Calculated properties

Formula & Space group & Case & Functional & Remark & Result \\
\hline
amorphous multicomponent oxide with In, Ga and Zn cations in a mole ratio of 1:4:1 & - & O atom (neighbours Ga at 1.95 Å (which has 4 O), Ga at 2.02 Å (5 O), Zn at 2.03 Å (4 O), Ga at 2.09 Å (5 O); 2.08 Å from the defect) at an O vacancy holding one H (charge -1; as H on metal; the missing O was bonded to 1 In, 1 Ga and 2 Zn; nearest metals Zn at 1.9 Å, Zn at 2.0 Å, Ga at 2.2 Å, In at 2.2 Å and Ga at 3.4 Å) & HSE06 ΔSCF on r2SCAN geometries & not checked against measurements; a learned potential made the glass; metals trap two of the electrons, and in HSE06 such forms are almost never as stable as charge +1; includes a lasting rearrangement of the glass; without the cell's charged background, about 0.2 eV higher per unit of positive charge & ΔE_B(O 1s) with respect to the pristine-film O average 0.94 eV \\
clean ruthenium (0001) surface & - & reaction WF6 → WF5* + F* (dissociative adsorption), 1.01 nm² cell & RPBE//r2SCAN+rVV10 & r2SCAN+rVV10 missed its lab check on barriers; a higher saddle may lie on the way; the saddle covers only a later part of the step; the saddle covers only part of the step & barrier for the reverse reaction 0.26 eV \\
MgAl2O4 spinel & Fd-3m & interstitial Si & r2SCAN & - & Bader charge of the Si atom in charge state +2 1.76 e; Bader charge of the Si atom in charge state 0 0.10 e; Bader charge of the Si atom in charge state -1 -0.54 e; Bader charge of the Si atom in charge state -2 -1.33 e \\
amorphous oxide of Ga and Zn in the atomic ratio 1:1 & - & O atom (bonded to 2 Ga and 1 Zn; to 3 Ga without the defect; 3.37 Å from the defect) at an O vacancy (charge +2; the missing O was bonded to 1 Ga and 2 Zn; nearest metals Zn at 2.5 Å, Zn at 2.5 Å, Ga at 2.8 Å, Ga at 3.1 Å and Ga at 3.4 Å) & LAK on r2SCAN geometries & such values missed their lab check; a learned potential made the glass; includes a lasting rearrangement of the glass & C_Q(¹⁷O) 4.48 MHz \\
unpassivated Si(111) surface in the 2×2 adatom–rest-atom structure & - & C atom (in CO; bonded to O, and to 2 Si of the surface) of reacted CO (inserted into a surface Si-Si bond), coverage 0.65 per nm² & HSE06 ΔSCF on r2SCAN+rVV10 geometries & not checked against measurements; the real surface's full reconstruction is left out; other products may be lower; less sure, as electrons probably drifted into a level that the hole pulls down & C 1s binding energy minus that of C bonded to O in gaseous CO -5.90 eV \\
Nb & Im-3m & Rh migration by the interstitial mechanism & PBEsol on r2SCAN geometries & the same calculation in r2SCAN missed its lab check & E_saddle,max − E_sub 3.73 eV \\
α-cristobalite SiO2(101) with 4.9 single silanols per nm² & - & band of the symmetric C-H stretch of CH3 bonded to two Al (one mode per cell) at the reacting site after the step O-SiMe3* + Al2Me6 → O-Al2Me5* + SiMe4 (earlier: SiMe3(NMe2) binds at O-H and loses NMe2 as HNMe2), 1.6 nm² cell & PBEsol & not checked against measurements; the product may have lower forms & infrared band strength per cell for out-of-plane polarisation 0.8 km/mol \\
rutile SnO2 & P42/mnm & oxygen vacancy adjacent to a zinc-on-tin substitution, charge +1, spin 1/2, about Cs symmetry, nucleus: Sn with 5 O at 1.95 to 2.04 Å, 3.93 Å from the atom with the most spin & HSE06 & the isotropic part lacks core polarization & smallest-magnitude principal value of the ¹¹⁹Sn hyperfine tensor 10.1 MHz; ¹¹⁹Sn HFC tensor principal value (second largest in magnitude) 10.8 MHz; largest-magnitude principal value of the ¹¹⁹Sn hyperfine tensor 11.2 MHz \\
Cr replacing Ga at the 180° (21-30) DW in wurtzite-phase GaN & - & an IDB* with a kink every 2½ cells, whose step moves those kinks, charge 0, one defect per 87 Å² of wall & PBEsol on r2SCAN+rVV10 geometries & not checked against measurements & E_bind (defect–wall, positive when attractive) 0.289 eV; absolute domain-to-domain energy difference of the defect 0.004 eV \\
gaseous PtI2 & - & name: platinum diiodide & binary-encounter-Bethe (BEB) theory on G0W0 levels//ωB97X-D3(BJ) & not checked against measurements & maximum of the total ionization cross section σ_ion(E) for electron collisions 17.6 Å²; electron energy at the peak of the ionisation cross section 58 eV \\
4H-SiC & - & scandium-on-silicon substitution adjacent to an oxygen-on-carbon substitution, on the hexagonal site of C and the quasi-cubic site of Si, net spin 1 μB at charge 0 and 0 μB at charge -1 & HSE06 & such energies were too low in their lab check & Franck-Condon photoionization energy for electron release from charge -1 1.18 eV; vertical luminescence energy for valence-band hole capture, initial defect charge -1 1.96 eV \\
gas-phase formation of Pt(CH3CH2O)F5 and HF from PtF6 and CH3CH2OH by protonolysis & - & - & r2SCAN-D4//ωB97X-D3(BJ) & the same calculation in ωB97M-V missed its lab check on activation energies; strong spin-orbit coupling is left out & ΔH_TS (T = 298 K, triplet, step 2/2, rel. to separated reactants) -5.5 kJ/mol \\
bare Ta(110) slab & - & F atom (in F4Mo; bonded to Mo, and to Ta of the surface; one of 4 alike) of reacted MoF6 (split into F4Mo (on Ta) and 2 × F (on Ta)), coverage 0.81 per nm² & r2SCAN on r2SCAN+rVV10 geometries & other products may be lower & ground-state Bader charge of F -0.72 e; final-state Bader charge of F, including the core-hole charge -0.05 e; extra electrons in the adsorbate's Bader volumes with the core hole relative to the ground state (overestimate of charge transfer) 0.60; max–min spread in initial-state F 1s chemical shifts among like atoms 0.21 eV \\
4H-SiC(1-100) with an overlayer of SiO2 & - & C atom (bonded to 4 Si at 1.80 to 1.91 Å; 1.8 Å from the defect's centre; 0.3 Å into the 4H-SiC from the interface) at a Si dangling bond (backed by three C) (charge +1; 0.6 Å into the 4H-SiC from the interface) in a stack & HSE06 & one small model of the interface & ground-state intrinsic atomic orbital (IAO) charge on the carbon atom -1.11 e \\
an O vacancy near the interface of orthorhombic Hf0.5Zr0.5O2(100) on amorphous Al2O3 & - & 5.9 Å into the orthorhombic Hf0.5Zr0.5O2 from interface 1, at a site bonded to 1 Hf + 2 Zr & HSE06 & one site in one model & net spin polarization N↑ − N↓ in charge state 0 0.00 μ_B; smallest Hf-Zr spacing across the vacancy for defect charge 0 3.43 Å \\
the reaction HCOOH* → HCO* + OH* on Rh(111) precovered with 1.9 acac per nm² & - & 1.57 nm² cell, acac: acetylacetonate & harmonic transition-state theory on r2SCAN+rVV10//rev-vdW-DF2 & the same calculation in rev-vdW-DF2 missed its lab check on clean surfaces' barriers; any barrier to entering the layer is left out; the slab's lower magnetic state isn't used & log10(reaction probability per collision from the gas) at 300 °C, site blocking by the layer ignored 0.0 \\
NiCl2(10-14) with one added NiCl2 unit & - & reaction Ni(NMe3)* + 2 Cl* → NiCl2(NMe3)(g) at the added Ni atom (originally bonded to 4 Cl), 1.44 nm² cell & rev-vdW-DF2//r2SCAN+rVV10 & not checked against measurements & etch product desorption energy 1.70 eV \\
m-ZrO2 & - & oxygen vacancy adjacent to a magnesium-on-zirconium substitution, charge +1, spin 1/2, on the O site with 3 Zr at a mean 2.09 Å, about C1 symmetry, nucleus: Zr with 7 O at 2.04 to 2.28 Å, 4.64 Å from the atom with the most spin & DD-PBE0 on HSE06 geometries & this charge is never the stable one & e²qQ/h (⁹¹Zr) -24.4 MHz; ∫(ρ↑ − ρ↓) dV over the atom's Voronoi cell 0.002 electrons \\
tetragonal Ru2Al3 & I4/mmm & isolated [110] wire in vacuum, 0.77 nm in diameter,, 15 atoms per repeat, as Al9Ru6, 300 K, current along the wire & RPBE on rescaled r2SCAN geometries & not checked against measurements & Sharvin conductance 4.94 G₀; specific ballistic conductance G_b/A 0.802 ×10¹⁵ S/m²; ratio of ballistic conductance per cross-sectional area to that of the bulk 1.60; relative conductivity σ/σ_bulk (constant-τ approximation, same τ for both) 1.59 \\
HfF4(-111) & - & reaction HfCl2* + 2 F* → Hf vacancy + HfF2Cl2(g) at a top Hf atom (originally bonded to 6 F), 1.78 nm² cell & rev-vdW-DF2//r2SCAN+rVV10 & not checked against measurements & etch product desorption energy 2.30 eV \\
amorphous oxide of Ga and Zn in the atomic ratio 5:1 & - & Ga atom (bonded to 4 O; 3.07 Å from the defect) at an O vacancy holding one H (charge +1; as H on metal; the missing O was bonded to 3 Ga; nearest metals Ga at 1.6 Å, Ga at 2.0 Å, Ga at 3.0 Å, Ga at 3.1 Å and Zn at 3.3 Å) & HSE06 on r2SCAN geometries & such values missed their lab check; a learned potential made the glass; includes a lasting rearrangement of the glass & nuclear quadrupole coupling constant C_Q of ⁷¹Ga -27.4 MHz \\
BN & F-43m & N on B's site, net spin 1 μB at charge -1 and 0 μB at charge -2, in a metastable form at charge -1 & HISS & - & generalized coordinate change ΔQ, charge states -1/-2 0.94 amu^½ Å; max. atomic displacement, -1/-2 0.15 Å \\
cubic ordered AlSb0.75As0.25 & P-43m & selenium-on-arsenic substitution, an ordered alloy & r2SCAN+rVV10 & - & Bader charge of the Se atom in charge state +1 -1.56 e \\
Al(acac)(CH3)2(ads) → Al(acac)(CH3)(ads) + CH3(ads) on Cu(111) & - & acac: acetylacetonate & r2SCAN+rVV10//rev-vdW-DF2 & the same calculation in rev-vdW-DF2 missed its lab check & reaction barrier measured from the adsorbed reactant 0.51 eV; transition-state energy relative to the gas-phase reactant -0.44 eV \\